| Compound | Symmetry | System | Method | Remark | Result |
|---|---|---|---|---|---|
| LiInAs | P-3m1 | - | r2SCAN meta-GGA | - | mean atomic volume 22.9 A^3/atom |
| GaFeRu$_2$ | Fm$\bar{3}$m | - | r2SCAN meta-GGA | - | average partial charge on ruthenium by Bader partitioning -0.52 e; average partial charge on iron by Bader partitioning 0.61 e; average partial charge on gallium by Bader partitioning 0.44 e |
| PdRu$_2$Sc$_8$ | Imm2 | - | r2SCAN meta-GGA | - | single-crystal elastic constant C44 8.3 GPa; single-crystal elastic constant C55 21.6 GPa; single-crystal elastic constant C66 29.1 GPa |
| IrBiSr$_2$O$_6$ | P2$_1$/c | - | r2SCAN meta-GGA | - | magnetization M 0.00 μB/atom |
| VAcLiN$_3$ | Cmcm | - | r2SCAN meta-GGA | - | energy offset between the first and second valence bands 0.32 eV |
| Ga$_3$Ag$_5$La$_2$ | Ibam | - | r2SCAN meta-GGA | - | mean atomic volume 21.5 A^3/atom |
| SnGa$_2$InBa | Imm2 | - | r2SCAN meta-GGA | - | mean atomic volume 27.0 A^3/atom |
| WTlK$_2$Br$_8$ | P$\bar{1}$ | - | HSE06 hybrid DFT | - | computed electronic band gap 0.66 eV |
| NaFe$_3$S$_2$O$_{14}$H$_6$ | C2 | - | r2SCAN+U | - | splitting between the top valence band and the next same-spin band 0.24 eV |
| NiAl2O4 | P4122 | - | r2SCAN+U shifted to the HSE06 gap | - | photon energy at which the direct absorption coefficient reaches 1 μm⁻¹ 5.64 eV; computed optical absorption onset relative to E$_g$ 0.08 eV; photon energy at which the direct absorption coefficient reaches 10 μm⁻¹ 5.86 eV; α$_{direct}$ at λ = 589 nm 0.00 per μm; maximum theoretical PV efficiency for a 0.5-micrometer-thick absorber (direct absorption only) 0.0 % |
| Pd$_4$ScLa$_2$Sb$_3$ | P$\bar{4}$m2 | - | HSE06 hybrid DFT | - | computed band gap with SOC 0.00 eV |
| Pt$_4$Pd$_3$Ge | I4/mmm | - | r2SCAN meta-GGA | - | Pd 4d contribution to N(E$_F$) in states per eV per Pd atom 1.28; Pt 5d contribution to N(E$_F$) in states per eV per Pt atom 1.17; Ge 4s contribution to N(E$_F$) in states per eV per Ge atom 0.13; Ge 4p contribution to N(E$_F$) in states per eV per Ge atom 0.13 |
| SnTi$_2$N | R3m | - | r2SCAN meta-GGA | - | CIE 1976 lightness 76; CIE 1976 a* coordinate 0.00; CIE 1976 b* coordinate 2; C* 2 |
| C11H18BNO5 | P21 | - | HSE06 hybrid DFT | - | computed minimum direct energy gap 5.09 eV; computed band gap with SOC 5.00 eV |
| LaCm$_3$O$_4$Br$_4$ | Amm2 | - | r2SCAN+rVV10 | - | principal EFG component V$_{zz}$ at the La site 7.64 ×10²¹ V/m²; EFG asymmetry parameter η at the La site 0.19; absolute value of eQV_zz/h at the lanthanum nucleus 38.1 MHz; highest pure quadrupole resonance frequency of lanthanum 8.13 MHz |
| Hg$_2$CuRb$_3$Cl$_8$ | P$\bar{3}$m1 | - | r2SCAN+rVV10 | - | mean atomic volume 29.1 A^3/atom |
| ReCa$_4$N$_5$ | I4 | - | HSE06 hybrid DFT | - | computed minimum direct energy gap 2.57 eV; computed band gap with SOC 2.36 eV; computed spin-orbit-corrected direct band-gap energy 2.50 eV |
| GaPdEr | Pnma | - | r2SCAN meta-GGA | - | absolute value of eQV_zz/h at the gallium nucleus 31.7 MHz; highest pure quadrupole resonance frequency of gallium 15.9 MHz |
| In$_2$Rh$_3$Ti$_2$ | R$\bar{3}$m | - | r2SCAN meta-GGA | - | principal EFG component V$_{zz}$ at the Ti site 5.01 ×10²¹ V/m²; EFG asymmetry parameter η at the Ti site 0.00; absolute value of eQV_zz/h at the titanium nucleus 29.9 MHz; highest pure quadrupole resonance frequency of titanium 6.42 MHz; principal EFG component V$_{zz}$ at the In site -7.01 ×10²¹ V/m²; EFG asymmetry parameter η at the In site 0.00 |
| Ru$_3$Y$_5$ | I4/mcm | - | r2SCAN meta-GGA | - | formation energy -0.28 eV atom⁻¹ |
| In$_3$Pd$_2$La$_3$ | C2/m | - | r2SCAN meta-GGA | - | occupation n_5d per La atom 2.1; normalized first moment of the occupied La 5d projected density of states about E$_F$ -2.08 eV; occupation n_4f per La atom 0.2; normalized first moment of the occupied La 4f projected density of states about E$_F$ -1.67 eV; occupation n_4d per Pd atom 9.2; normalized first moment of the occupied Pd 4d projected density of states about E$_F$ -3.49 eV |
| Na3La2PuSe6 | C2/m | - | r2SCAN+rVV10 shifted to the HSE06 gap | - | computed optical absorption onset relative to E$_g$ 0.63 eV; photon energy at which the direct absorption coefficient reaches 10 μm⁻¹ 3.98 eV; α$_{direct}$ at λ = 589 nm 0.00 per μm; maximum theoretical PV efficiency for a 0.5-micrometer-thick absorber (direct absorption only) 3.5 % |
| Cu$_2$Sc$_2$Si$_3$ | Cmcm | - | r2SCAN meta-GGA | metallic, and in good metals electrons carry most of the heat | Pugh's ductility index (B/G) 1.48; longitudinal elastic wave velocity (v$_l$) 7.14 km s⁻¹; transverse speed of sound 4.26 km s⁻¹; Debye sound velocity v$_D$ 4.71 km s⁻¹; Θ$_D$ 565 K; κ$_{ph}$,min 1.4 W/mK |
| Cs2BeSiS4 | Fddd | - | r2SCAN+rVV10 | - | computed minimum direct energy gap 3.98 eV |
| Ru$_3$V$_2$Nb | P4/mmm | - | r2SCAN meta-GGA | - | nearest-neighbour V–Ru distance 2.49 Å; nearest-neighbour Nb–Ru distance 2.89 Å |
| Sn$_3$SrCl$_8$ | Pm$\bar{3}$m | - | r2SCAN+rVV10 | - | energy offset between the first and second valence bands 0.00 eV |
| AlGa$_2$InS$_6$ | C2/c | - | r2SCAN meta-GGA | - | occupation n_5s per In atom 0.9; occupied In 5s band centre relative to the VBM -6.36 eV; occupation n_5p per In atom 1.5; occupation n_4s per Ga atom 0.9; occupied Ga 4s band centre relative to the VBM -7.88 eV; occupation n_4p per Ga atom 1.7 |
| AgPuO$_5$P | C2/c | - | HSE06 hybrid DFT | - | computed electronic band gap 2.68 eV |
| C$_4$H$_6$N$_8$O$_8$ | P2$_1$ | - | r2SCAN+rVV10 shifted to the HSE06 gap | - | photon energy at which the direct absorption coefficient reaches 1 μm⁻¹ 5.37 eV; computed optical absorption onset relative to E$_g$ 0.06 eV; photon energy at which the direct absorption coefficient reaches 10 μm⁻¹ 5.48 eV; α$_{direct}$ at λ = 589 nm 0.00 per μm; maximum theoretical PV efficiency for a 0.5-micrometer-thick absorber (direct absorption only) 0.0 % |
| Ga$_3$RuY$_3$ | C2/m | 99Ru nuclear gamma resonance (NGR) spectrum | r2SCAN meta-GGA | - | isomer shift (IS) at the Ru site relative to Ru metal -0.29 mm/s; eQV_zz(Ru) -0.50 mm/s; principal EFG component V$_{zz}$ at the Ru site -6.44 ×10²¹ V/m²; EFG asymmetry parameter η at the Ru site 0.18 |
| SnIn$_2$Ba$_2$ | C2/m | - | r2SCAN meta-GGA | - | single-crystal elastic constant C46 -1.4 GPa |
| AlTeSe4 | P2/m | - | r2SCAN+rVV10 | - | single-crystal elastic constant C46 -4.1 GPa |